Simulation summary

Ge₃Si [R-3m], +1.5% biaxial strain parallel to (0001), zero out-of-plane strain by PET-MAD-S 1.6 (machine-learned potential) => strain energy per atom 5.196 meV atom⁻¹, mean in-plane normal stress in the tension-positive convention 2.414 GPa
2H-CuScO₂ [P6₃/mmc], (0001) in-plane biaxial strain of -2% by DFT-PBEsol => strain energy per atom 8.436 meV atom⁻¹
PdAuSn₈ [C222], (001) in-plane biaxial strain of +2% by MACE-MPA-0 (machine-learned potential) => strain energy per atom 4.701 meV atom⁻¹, mean in-plane normal stress in the tension-positive convention 1.437 GPa
W₂S₃Se [P-3m1], (0001) in-plane biaxial strain of +2.4% by PBE+D3(BJ) => strain energy per atom 17.51 meV atom⁻¹, mean in-plane normal stress in the tension-positive convention 6.233 GPa